Calculated properties

When Pd_Ta (site 2 of 2) in TaSe3 (space group P2_1/m, #11) (1 of 8 replaced) is calculated with rVV10, the near-Fermi-level density of states (DOS, window half-width ≈ 0.4 eV) is 0.295 states/eV per atom. We ran r²SCAN+SOC on V_Ag⁰ (site 2 of 4) in Ag9Al2Sn (space group P4/mmm, #123) (24-site supercell) and found that its near-Fermi-level density of states (DOS, window half-width ≈ 0.4 eV) is 0.307 states/eV per atom. We ran r²SCAN on As_N (site 4 of 4) in Nb4W3C3N4 (space group P3m1, #156) (As doping level: 8.33%) and found that its near-Fermi-level density of states (DOS, window half-width ≈ 0.4 eV) is 0.192 states/eV per atom. When Pb_Mo (site 4 of 4) in W5Mo7 (space group P2/m, #10) (1 of 14 replaced) is calculated with vdW-DF3-opt2, the near-Fermi-level density of states (DOS, window half-width ≈ 0.4 eV) is 0.590 states/eV per atom. We ran GGA-PBEsol on a neutral Al vacancy (13-fold site) in CoAl4 (space group I4/mmm) (25-atom cell) and found that its near-Fermi-level density of states (DOS, window half-width ≈ 0.4 eV) is 0.453 states/eV per atom. We ran GGA-PBEsol on Pt3Sn4 (space group R-3m, #166) and found that its near-Fermi-level density of states (DOS, window half-width ≈ 0.4 eV) is 0.333 states/eV per atom. We ran GGA-PBEsol on Ti_Cr in CrIr3 (space group Pm-3m, #221) (1 of 8 replaced) and found that its near-Fermi-level density of states (DOS, window half-width ≈ 0.4 eV) is 0.756 states/eV per atom, its spin polarization near the Fermi level is 33.97 %, its cell spin magnetic moment is 7.693 Bohr magnetons and its maximum atom-resolved spin moment is 1.663 Bohr magnetons. When TiNb4C4 (space group I4/m, #87) is calculated with HSE, the near-Fermi-level density of states (DOS, window half-width ≈ 0.4 eV) is 0.309 states/eV per atom. We ran GGA-PBEsol on S_Sb (next to 2 B) in In2BSb3 (space group I-4m2, #119) (1 of 15 replaced) (remark: doubtful: a missing or small moment may come from starting with too little spin, or none) and found that its near-Fermi-level density of states (DOS, window half-width ≈ 0.4 eV) is 0.178 states/eV per atom. We ran r²SCAN+SOC on Cu_Mg (next to 1 Mg, 3 Ru and 12 Zn) in Mg3RuZn8 (space group P3m1, #156) (1 of 9 replaced) and found that its near-Fermi-level density of states (DOS, window half-width ≈ 0.4 eV) is 0.225 states/eV per atom. We ran r²SCAN on Ga_Al in Sr6Zn5Al (space group P2/m, #10) (1 of 4 replaced) and found that its near-Fermi-level density of states (DOS, window half-width ≈ 0.4 eV) is 0.660 states/eV per atom. When Y2RuNi3Ga4 (space group P-4m2, #115) is calculated with vdW-DF-cx, the near-Fermi-level density of states (DOS, window half-width ≈ 0.4 eV) is 0.594 states/eV per atom.